First-principles data

crystal	space group	method	result
monoclinic TlGaI$_4$	P2$_1$/c, monoclinic	r²SCAN+rVV10	hole eff. mass (b direction) 2.4 mₑ; m$_h$* (∥ a) 2.6 mₑ; effective hole mass along the ab-plane normal 4.4 mₑ
trigonal CdPtCl$_6$	P-31c, trigonal	r²SCAN+rVV10	in-plane (ab) hole effective mass 3.5 mₑ; m*$_h$,∥c 2.5 mₑ
trigonal KTlSnF$_6$	P-31c, trigonal	DFT (r2SCAN)	in-plane (ab) hole effective mass 2.0 mₑ; m*$_h$,∥c 2.5 mₑ
orthorhombic BiMn$_2$O$_2$(AsO$_4$)	Pnma, orthorhombic	r²SCAN+U	hole eff. mass (b direction) 1.1 mₑ; m*$_h$,∥c 3.8 mₑ
Cs5TlBr6	C2/m	r²SCAN+rVV10	effective hole mass m$_h$ parallel to [10−1] 3.1 mₑ; effective hole mass m$_h$ parallel to [101] 14 mₑ
trigonal Mg$_2$NiO$_3$	P-3m1, trigonal	r²SCAN+U	in-plane (ab) hole effective mass 1.8 mₑ; m*$_h$,∥c 11 mₑ
monoclinic K$_2$Na$_2$Sm$_4$Nb$_2$O$_{13}$	C2/c, monoclinic	DFT (r2SCAN)	hole eff. mass (b direction) 1.3 mₑ; m*$_h$,∥c 14 mₑ
orthorhombic SrPmAl$_3$O$_7$	Cmm2, orthorhombic	DFT (r2SCAN)	m*$_h$,∥c 2.7 mₑ; hole eff. mass (b direction) 7.0 mₑ
orthorhombic Ca$_2$VO$_3$	Immm, orthorhombic	r²SCAN+U	m$_h$* (∥ a) 2.5 mₑ; m*$_h$,∥c 9.6 mₑ; hole eff. mass (b direction) 34 mₑ
triclinic Y$_6$CrSi$_2$S$_{14}$	P1, triclinic	DFT (r2SCAN)	effective mass of holes at an angle of 12° to [1−11] 7.5 mₑ; effective hole mass m$_h$ parallel to [1−1−1] 22 mₑ; effective mass of holes at an angle of 28° to [11−1] 29 mₑ
rhombohedral DyHI$_2$	R3m, rhombohedral	r²SCAN+rVV10	in-plane (ab) hole effective mass 1.3 mₑ; m*$_h$,∥c 0.77 mₑ
monoclinic C$_2$H$_7$N$_5$O$_4$	P2$_1$/c, monoclinic	r²SCAN+rVV10	m$_h$* (∥ a) 5.3 mₑ; effective hole mass along the ab-plane normal 38 mₑ
orthorhombic K$_5$OBr$_2$Cl	Immm, orthorhombic	r²SCAN+rVV10	m$_h$* (∥ a) 0.61 mₑ
K3LiZr3S8	R-3m	DFT (r2SCAN)	in-plane (ab) hole effective mass 0.91 mₑ; m*$_h$,∥c 5.4 mₑ
monoclinic VO$_2$F	Cc, monoclinic	DFT (r2SCAN)	hole effective mass m$_h$* at 17° from [100] 2.2 mₑ; m$_h$* (17° from c*) 7.2 mₑ; hole eff. mass (b direction) 9.7 mₑ
K3TlLa2O6	C2/m	DFT (r2SCAN)	hole eff. mass (b direction) 4.5 mₑ; hole effective mass at 6° from the normal to the bc plane 4.9 mₑ; m* of holes at 6° from the c-axis 14 mₑ
Hg3HfSe2Cl6	P21/c	r²SCAN+rVV10	hole effective mass m$_h$* at 7° from [100] 1.3 mₑ; hole eff. mass (b direction) 4.2 mₑ; m$_h$* (7° from c*) 8.4 mₑ
Ba3Sb2O8	R-3m	DFT (r2SCAN)	in-plane (ab) hole effective mass 6.0 mₑ; m*$_h$,∥c 1.1 mₑ
C13H10ClFO3S2	P-1	r²SCAN+rVV10	m$_h$* (4° from b) 4.4 mₑ; hole effective mass m$_h$* at 17° from [100] 27 mₑ; m$_h$* (10° from c*) 35 mₑ
ordered inverse spinel Zn$_2$SnO$_4$	P4$_1$22, tetragonal	DFT (r2SCAN)	in-plane (ab) hole effective mass 2.6 mₑ; m*$_h$,∥c 8.3 mₑ
CH3Br	Cmc21	r²SCAN+rVV10	hole eff. mass (b direction) 2.4 mₑ; m*$_h$,∥c 3.0 mₑ; m$_h$* (∥ a) 8.4 mₑ
orthorhombic Ag$_3$PSe$_4$	Pmn2$_1$, orthorhombic	DFT (r2SCAN)	m$_h$* (∥ a) 0.58 mₑ; m*$_h$,∥c 1.3 mₑ; hole eff. mass (b direction) 6.3 mₑ
monoclinic LiCu$_5$Br$_{12}$	C2/m, monoclinic	r²SCAN+rVV10	hole eff. mass (b direction) 1.4 mₑ; m* of holes at 6° from the c-axis 4.1 mₑ; hole effective mass at 6° from the normal to the bc plane 41 mₑ
monoclinic NaAlTi$_3$O$_8$	Cm, monoclinic	DFT (r2SCAN)	m$_h$* (19° from c*) 2.6 mₑ; hole eff. mass (b direction) 4.2 mₑ; hole effective mass m$_h$* at 19° from [100] 7.9 mₑ
monoclinic C$_{16}$H$_{13}$ClOS	Cc, monoclinic	r²SCAN+rVV10	hole eff. mass (b direction) 2.6 mₑ; m*$_h$,∥c 8.1 mₑ
monoclinic Sr$_5$SnSe$_6$	C2/m, monoclinic	r²SCAN+rVV10	effective mass of holes at an angle of 2° to [101] 1.7 mₑ; effective mass of holes at an angle of 2° to [10−1] 3.3 mₑ; hole eff. mass (b direction) 4.9 mₑ
orthorhombic IF$_3$	Pnma, orthorhombic	r²SCAN+rVV10	m*$_h$,∥c 1.5 mₑ; m$_h$* (∥ a) 1.7 mₑ; hole eff. mass (b direction) 7.7 mₑ
Cs4PmAc3S8	R-3m	r²SCAN+rVV10	in-plane (ab) hole effective mass 1.8 mₑ; m*$_h$,∥c 2.4 mₑ
Rb2TeBr2Cl4	I4/m	r²SCAN+rVV10	in-plane (ab) hole effective mass 2.9 mₑ; m*$_h$,∥c 0.72 mₑ
orthorhombic Li$_5$PSe$_4$F$_2$	Amm2, orthorhombic	DFT (r2SCAN)	hole eff. mass (b direction) 0.57 mₑ; m$_h$* (∥ a) 2.2 mₑ; m*$_h$,∥c 2.5 mₑ
trigonal Hf$_2$N$_2$S	P-3m1, trigonal	DFT (r2SCAN)	in-plane (ab) hole effective mass 0.59 mₑ; m*$_h$,∥c 0.35 mₑ
BiFeO3	P4mm	r²SCAN+U	in-plane (ab) hole effective mass 0.64 mₑ; m*$_h$,∥c 7.0 mₑ